NbMoHf2O8 in #21 by DFT (PBEsol) -> average DOS within approximately ±0.4 eV of the Fermi level 0.263 states/eV per atom, spin polarization ratio near the Fermi energy 68.81 %, max. atomic spin moment m_s 2.090 μ_B
MgYAlGe2 in #156, Cu on the Ge site (next to 1 Al, 3 Mg and 3 Y), 1 in 12 by DFT (PBEsol) -> average DOS within approximately ±0.4 eV of the Fermi level 0.280 states/eV per atom
Zr8N3O2 in #12, Sn on the Zr site (next to 2 N and 2 O), 1 in 16 by DFT (PBEsol) -> average DOS within approximately ±0.4 eV of the Fermi level 0.475 states/eV per atom
TaWN2 in #36, Bi on the Ta site, 1 in 8 by HSE12s -> average DOS within approximately ±0.4 eV of the Fermi level 0.302 states/eV per atom
Ti6VMoC4 in #160, neutral vacant C site (next to 6 Ti), 24-atom cell by r2SCAN meta-GGA -> average DOS within approximately ±0.4 eV of the Fermi level 0.809 states/eV per atom
HfZr4BN4 in #8 by r2SCAN meta-GGA -> average DOS within approximately ±0.4 eV of the Fermi level 0.261 states/eV per atom, excess enthalpy over a mechanical mixture of I4/m Hf5BN4 and I4/m Zr5BN4 0.564 meV atom⁻¹
PdAu12Ag3 in #123, neutral vacant Ag site (site 1 of 2), 32-atom cell by r2SCAN meta-GGA -> average DOS within approximately ±0.4 eV of the Fermi level 0.304 states/eV per atom
Au2In2SnSb in #115, Pb on the Sb site, 1 in 4 by HSE06 hybrid DFT -> average DOS within approximately ±0.4 eV of the Fermi level 0.366 states/eV per atom
PtSn4 in #68 by WC (remark: doubtful) -> average DOS within approximately ±0.4 eV of the Fermi level 0.402 states/eV per atom
TaW3S3Se5 in #1 by MS-B86bl -> average DOS within approximately ±0.4 eV of the Fermi level 0.297 states/eV per atom
RuSn2 in #140, Pt on the Ru site, 1 in 8 by optPBE-vdW -> average DOS within approximately ±0.4 eV of the Fermi level 0.579 states/eV per atom
HfCuAl5 in #123 by rev-vdW-DF2 -> average DOS within approximately ±0.4 eV of the Fermi level 0.408 states/eV per atom
Mg5Sn2 in #72 by OFR2 -> average DOS within approximately ±0.4 eV of the Fermi level 0.380 states/eV per atom
SnGe11 in #8, Bi on the Sn site, 1 in 4 by HISS -> average DOS within approximately ±0.4 eV of the Fermi level 0.134 states/eV per atom
VPt3 in Pm-3m, As substituting for V, 25% As by MS0 -> average DOS within approximately ±0.4 eV of the Fermi level 0.931 states/eV per atom, spin polarization ratio near the Fermi energy 41.62 %, net spin magnetisation per cell 4.593 μ_B, max. atomic spin moment m_s 1.490 μ_B
MoRu6Co3 in P3m1 by rVV10 -> average DOS within approximately ±0.4 eV of the Fermi level 1.052 states/eV per atom, spin polarization ratio near the Fermi energy -7.68 %, max. atomic spin moment m_s 1.347 μ_B
Ru5Si3 in Pbam, Fe substituting for Ru (next to 7 Ru and 6 Si), 1 in 20 by BLYP (remark: doubtful: the result may owe much to the strain of another method's geometry) -> average DOS within approximately ±0.4 eV of the Fermi level 0.719 states/eV per atom
WPd12 in #204 by AM05 -> average DOS within approximately ±0.4 eV of the Fermi level 1.183 states/eV per atom
La3AuAl3 in #12, neutral vacant La site (next to 6 Al, 2 Au and 3 La), 42-atom cell by DFT-LDA -> average DOS within approximately ±0.4 eV of the Fermi level 0.723 states/eV per atom
Mo12PtGe3 in #47, neutral vacant Ge site (site 2 of 2), 32-atom cell by HSE06 hybrid DFT -> average DOS within approximately ±0.4 eV of the Fermi level 0.431 states/eV per atom
Nb3WSeTe7 in #8, Sb on the Se site, 1 in 4 by rMS-RPBEl (remark: doubtful: the cells may differ in a second way, such as a distortion that only some of them made, so their differences needn't come from the stated change) -> average DOS within approximately ±0.4 eV of the Fermi level 0.658 states/eV per atom
Zr2Pd2Cu2GaAl in #115, In on the Pd site, 12.5% In by r2SCAN+SOC -> average DOS within approximately ±0.4 eV of the Fermi level 0.296 states/eV per atom
VRh in P4/mmm, Zr substituting for V, 1 in 16 by vdW-DF3-opt2 -> average DOS within approximately ±0.4 eV of the Fermi level 1.086 states/eV per atom
La3IrPt2 in C2/m by GAM -> average DOS within approximately ±0.4 eV of the Fermi level 0.688 states/eV per atom
Sc3Co2Ga in #123, Ni on the Co site, 1 in 8 by HSE12s -> average DOS within approximately ±0.4 eV of the Fermi level 0.378 states/eV per atom, spin polarization ratio near the Fermi energy 18.04 %, net spin magnetisation per cell 6.248 μ_B, max. atomic spin moment m_s 1.849 μ_B
Au5Sb3 in #25, neutral Au on the Sb site (site 3 of 3), 32-atom cell by HSE06 hybrid DFT (remark: doubtful) -> average DOS within approximately ±0.4 eV of the Fermi level 0.272 states/eV per atom
Ta4Cr7Mo in Cmm2, close pair by DFT (PBEsol) -> average DOS within approximately ±0.4 eV of the Fermi level 1.048 states/eV per atom, pair interaction energy E_int (negative values indicate attraction) -0.015 eV
MnPdCu4 in #216, Mg on the Mn site, 1 in 4 by r2SCAN meta-GGA -> average DOS within approximately ±0.4 eV of the Fermi level 0.375 states/eV per atom, spin polarization ratio near the Fermi energy -9.06 %, net spin magnetisation per cell 13.78 μ_B, max. atomic spin moment m_s 4.345 μ_B
Mg6LaIn2 in #123 by DFT (PBEsol) -> average DOS within approximately ±0.4 eV of the Fermi level 0.434 states/eV per atom
Ag2AuSn4 in C2/m by r2SCAN+SOC -> average DOS within approximately ±0.4 eV of the Fermi level 0.382 states/eV per atom
YHfCo4 in #216, La on the Y site, 1 in 4 by DFT (PBEsol) (remark: doubtful: two programs disagree under PBEsol) -> average DOS within approximately ±0.4 eV of the Fermi level 1.258 states/eV per atom, net spin magnetisation per cell 11.01 μ_B, max. atomic spin moment m_s 0.859 μ_B
Sr6NbO8 in Fm-3m, neutral O vacancy (6-fold site), 30-atom cell by HSE06 hybrid DFT (remark: doubtful: the run may have ended in a false, metastable or unconverged electronic or spin state) -> average DOS within approximately ±0.4 eV of the Fermi level 0.342 states/eV per atom